Simulation summary

Formula, Symmetry, Theory, Remark, Highest-frequency Γ mode without LO–TO splitting [cm^-1]
Au1 In1 Li2, "F-43m, no. 216", PET-OMAD-S (machine-learned potential), without LO-TO splitting, 356